SrLa in P-6m2 by GGA-PBEsol => elastic constant C13 8.54 GPa, elastic constant C33 42.84 GPa, elastic constant C44 10.60 GPa